Calculated properties

[DFT (PBEsol)] tetragonal Ca₂TiMnBi₄ (space group P-4m2) (remark: doubtful): formation energy from the elements = -0.36 eV/atom
[PET-MAD-S 1.6 (machine-learned potential)] trigonal TaW₂Mo₃C₆ (space group P3m1), biaxially strained by +0.75% in the (0001) plane: strain energy = 2.491 meV/atom, average of the two in-plane principal stresses (tension taken as positive) = 4.960 GPa